Simulation summary

IrCr2C (P63/mmc); r2SCAN; calculated band-gap energy (incl. SOC): 0.00 eV